DFT results

BN (boron nitride), B recoil, hexagonal BN structure, atom with 3 N neighbours, 192 atoms at 0 K, lattice from r2SCAN+rVV10, recoil direction [0.82 0.18 -1 0.92] (69° from a bond), passing 0.7 Å from the B atom 4.3 Å along the path, one run with a 35.7 eV recoil / r2SCAN (remark: not checked against measurements; run without spin, though a magnetic state lies lower) / energy stored in the relaxed damage 15.69 eV